Crystal; Space group; Case; Theory; Remark; Result
V_O near the Si2N2O/Si(001) interface; -; distance to interface 1 = 1.9 Å, in a-Si2N2O, Si coordination number 2; HSE06 hybrid DFT; "one site in one model; one charge is only metastable; this method missed its lab check"; "(+1/0) charge transition level above the a-Si2N2O VBM -0.50 eV; (+1/0) charge transition level below the CBM of amorphous Si2N2O 5.50 eV"
LaF3(0001); -; reaction La* + 3 F* + 2 NH3(g) → La vacancy + LaF(NH2)2(g) + 2 HF(g) at a top La atom (originally bonded to 9 F), 1.33 nm² slab cell; r2SCAN+rVV10; this method missed its lab check on which materials etch; energy of the overall reaction per atom removed 9.47 eV
PtAl; P2_13, no. 198; freestanding 1.22 nm (100) film, 10-atomic-layer slab, both sides Al/Pt-terminated and cleaved 0.92 Å above the next Al/Pt plane, top side covered by an ordered Cl overlayer (4.2 atoms nm⁻²), at 300 K, current parallel to the less conductive in-plane <100> axis; RPBE on rescaled r2SCAN geometries; not checked against measurements; "width-normalized ballistic conductance at ΔEF = -0.2 eV 5.43 G₀/nm; width-normalized ballistic conductance at ΔEF = -0.1 eV 3.76 G₀/nm; width-normalized ballistic conductance at ΔEF = +0.1 eV 4.59 G₀/nm; width-normalized ballistic conductance at ΔEF = +0.2 eV 4.61 G₀/nm"
amorphous Al2O3 between Mo(110) electrodes with 6.2 more O per nm²; -; "added Si atom (bonded to 8 Mo at 2.50 to 2.96 Å; 0.3 Å into the electrode from the electrode's outer plane) at Si on Mo's site (0.3 Å into the electrode from the electrode's outer plane) in a stack"; r2SCAN ΔSCF; "atoms' shifts narrowly missed their lab check; one small model of the interface; the stack has a lower, rebuilt form"; Si 2p BE (vs. EF, calibrated to one measured line) 99.15 eV
3C-SiC; F-43m; C on Si's site next to C on Si's site, in its lowest form at each charge; HSE06 hybrid DFT; not checked against measurements; "relaxation volume ΔV_rel of the +2 charge state, Fermi energy at the valence band edge -15.1 Å^3; Ω_rel for q = +2 with EF at the conduction-band minimum -15.9 Å^3; (dE_f/dε_∥)_min over orientations, (001) biaxial strain, tension positive, q = +2, EF = E_VBM 261 meV/%; max. slope of formation energy vs. (001) biaxial tensile strain across orientational variants of the defect, q = +2, EF = VBM 349 meV/%; strain derivative of the defect formation energy for uniaxial stress along [110] (tensile strain positive), charge state +2, EF at the VBM, minimum over defect orientations 58 meV/%; max ∂E_form/∂ε for [110] uniaxial stress, tension positive, maximum taken over orientations, charge state q = +2, εF = VBM 218 meV/%"
CH4 dissociation to CH3 + H on Mo(321) with 7.2 preadsorbed CH3 per nm²; -; slab cell with a surface area of 1.11 nm²; r2SCAN+rVV10//rev-vdW-DF2; "the same calculation in rev-vdW-DF2 missed its lab check on clean surfaces' barriers; the search may have missed a lower arrangement of the layer"; "intrinsic activation energy of the surface step, from the adsorbed reactant 0.95 eV; ETS − E(separately adsorbed products) 1.52 eV; transition-state energy relative to the gas-phase reactant 0.73 eV; change in apparent activation energy relative to the clean surface, both measured from the gas phase 0.58 eV"
layered hexagonal (held flat) Zn0.67Mg0.33O with Ca on 16.7% of the cation sites; -; stress-free, one quasi-random Zn24Mg16Ca8O48 cell; r2SCAN+rVV10; -; "cell volume divided by the number of cation sites 23.70 Å^3; c/a lattice parameter ratio 1.247"
rutile GeO2 (P42/mnm) doped with Zr on 6.25% of the Ge sites (2.2×10²¹ cm⁻³); -; non-SOC calculation, ordered array of neutral impurities, host at its undoped r2SCAN lattice constants; LAK on r2SCAN geometries; the same calculation in HSE06 missed its lab check; calculated dopant-induced band-gap change ΔEg between host-derived band edges 0.343 eV